Calculated properties

1. 2 nm of TiN with Σ5(210) boundaries lined with Mg: PBE with saddles log10 lifetime (h) 5.13, dissolution energy of Cu 0.913 eV, Cu migration barrier 1.04 eV, grain boundary energy per unit area 1.54 J m-2